DFT results

r²SCAN-D4//ωB97X-D3(BJ) gives the S⁻ + ReS2⁺ ion-pair channel of gas-phase ReS3 under electron impact (remark: not checked against measurements; a ground state's spin is unsure) a 0 K thermochemical threshold energy of 11.41 eV.

B2GP-PLYP-D3(BJ)//ωB97X-D3(BJ) gives the dissociative (e,2e) reaction of gas-phase Ru(O)H<sub>2</sub> leading to neutral RuH<sub>2</sub> and the O⁺ ion (remark: not checked against measurements) a 0 K thermochemical threshold energy of 18.95 eV.

r²SCAN-D4//ωB97X-D3(BJ) predicts that the gas-phase dissociative ionization e⁻ + InMe2I → InMeI⁺ + CH3 + 2 e⁻ (remark: not checked against measurements) has a 0 K thermochemical threshold energy of 9.09 eV.

r²SCAN-D4//ωB97X-D3(BJ) gives the gas-phase dissociative electron attachment e⁻ + TaCl4(NMe2) → TaCl4⁻ + NMe2 (remark: not checked against measurements; a ground state's spin is unsure) a 0 K thermochemical threshold energy of 1.44 eV.

B2GP-PLYP-D3(BJ)//ωB97X-D3(BJ) gives the gas-phase ion-pair formation e⁻ + HfCl3(StBu) → HfCl2(StBu)⁺ (rearranged) + Cl⁻ + e⁻ (remark: not checked against measurements) a 0 K thermochemical threshold energy of 8.15 eV.

B2GP-PLYP-D3(BJ)//ωB97X-D3(BJ) gives the process SiH<sub>3</sub>(NC<sub>4</sub>H<sub>8</sub>)(g) + e⁻ → SiH<sub>3</sub>(g) + NC<sub>4</sub>H<sub>8</sub>⁺(g, rearranged) + 2e⁻ (ligand: pyrrolidino) (remark: not checked against measurements) a 0 K thermochemical threshold energy of 8.95 eV.

B2GP-PLYP-D3(BJ)//ωB97X-D3(BJ) gives the gas-phase dissociative electron attachment e⁻ + GaMe(NiPr2) → Ga(NiPr2) + CH3⁻ (remark: not checked against measurements) a 0 K thermochemical threshold energy of 1.06 eV.

r²SCAN-D4//ωB97X-D3(BJ) gives the gas-phase DEA reaction SnCl<sub>2</sub>(CO) + e⁻ → SnCl(CO)⁻ + Cl (remark: not checked against measurements) a 0 K thermochemical threshold energy of 2.22 eV.

B2GP-PLYP-D3(BJ)//ωB97X-D3(BJ) gives the gas-phase dissociative ionization e⁻ + IrCp(CO)(PMe3) → IrCp(PMe3)⁺ + CO + 2 e⁻ (remark: not checked against measurements) a 0 K thermochemical threshold energy of 9.21 eV.

B2GP-PLYP-D3(BJ)//ωB97X-D3(BJ) predicts that the gas-phase dissociative ionization e⁻ + CuCp(NCMe) → Cu(NCMe)⁺ + Cp + 2 e⁻ (NCMe: acetonitrile) (remark: not checked against measurements) has a 0 K thermochemical threshold energy of 9.07 eV.

B2GP-PLYP-D3(BJ)//ωB97X-D3(BJ) predicts that neutral loss of AsH<sub>3</sub> on electron ionization of gaseous SnCl<sub>2</sub>(AsH<sub>3</sub>) (products: SnCl<sub>2</sub>⁺ + AsH<sub>3</sub> + 2 e⁻) (remark: not checked against measurements) has a 0 K thermochemical threshold energy of 10.39 eV.

PBE0-D3(BJ)//ωB97X-D3(BJ) gives CaH⁺ formation from gas-phase CaH<sub>2</sub> (e⁻ + CaH<sub>2</sub> → CaH⁺ + H + 2e⁻) (remark: not checked against measurements) a 0 K thermochemical threshold energy of 8.04 eV.

r²SCAN-D4//ωB97X-D3(BJ) predicts that the gas-phase dissociative electron attachment e⁻ + RuCp(allyl)(CO) → Ru(allyl)(CO)⁻ + Cp (remark: not checked against measurements; a ground state's spin is unsure) has a 0 K thermochemical threshold energy of 3.08 eV.

r²SCAN-D4//ωB97X-D3(BJ) predicts that the gas-phase dissociative electron attachment e⁻ + MnCp(OH) → MnCp + OH⁻ (remark: not checked against measurements) has a 0 K thermochemical threshold energy of 2.41 eV.

ωB97M-V//ωB97X-D3(BJ) gives the gas-phase dissociative ionization e⁻ + Al(iBu)3 → Al(iBu)2⁺ + iBu + 2 e⁻ (remark: not checked against measurements) a 0 K thermochemical threshold energy of 8.93 eV.

CCSD(T)//ωB97X-D3(BJ) predicts that the gas-phase ion-pair formation e⁻ + MgH(NMe2) → MgH⁺ + NMe2⁻ + e⁻ (remark: not checked against measurements) has a 0 K thermochemical threshold energy of 9.43 eV.

PBE0-D3(BJ)//ωB97X-D3(BJ) predicts that the gas-phase dissociative ionization e⁻ + ZnCl(NMe2) → ZnCl⁺ + NMe2 + 2 e⁻ (remark: not checked against measurements) has a 0 K thermochemical threshold energy of 11.64 eV.

B2GP-PLYP-D3(BJ)//ωB97X-D3(BJ) predicts that the gas-phase ion-pair formation e⁻ + GeMe(OH)2 → GeMe(OH)⁺ + OH⁻ + e⁻ (remark: not checked against measurements) has a 0 K thermochemical threshold energy of 9.42 eV.

B2GP-PLYP-D3(BJ)//ωB97X-D3(BJ) gives dissociative electron attachment to gas-phase Ag(CO) giving Ag⁻ + CO (remark: not checked against measurements) a 0 K thermochemical threshold energy of -1.09 eV.

ωB97M-V//ωB97X-D3(BJ) gives the gas-phase DEA channel Ge(SH)<sub>2</sub> + e⁻ → Ge(SH) + SH⁻ (remark: not checked against measurements) a 0 K thermochemical threshold energy of 0.97 eV.

PBE0-D3(BJ)//ωB97X-D3(BJ) gives the gas-phase dissociative ionization e⁻ + InMe2(vinyl) → InMe(vinyl) + CH3⁺ + 2 e⁻ (remark: not checked against measurements) a 0 K thermochemical threshold energy of 12.61 eV.

CCSD(T)//ωB97X-D3(BJ) predicts that the gas-phase dissociative ionization e⁻ + Mo(NCMe)2 → Mo(NCMe)⁺ (rearranged) + MeCN + 2 e⁻ (NCMe: acetonitrile) (remark: not checked against measurements) has a 0 K thermochemical threshold energy of 6.04 eV.

ωB97M-V//ωB97X-D3(BJ) predicts that the gas-phase dissociative electron attachment e⁻ + nPrCOOH → CH3CH2CHC(O)OH + H⁻ (parent molecule: butyric acid) (remark: not checked against measurements) has a 0 K thermochemical threshold energy of 3.19 eV.

CCSD(T)//ωB97X-D3(BJ) predicts that the gas-phase dissociative electron attachment e⁻ + LaCl2(NHMe) → LaCl(NHMe)⁻ + Cl (remark: not checked against measurements) has a 0 K thermochemical threshold energy of 4.26 eV.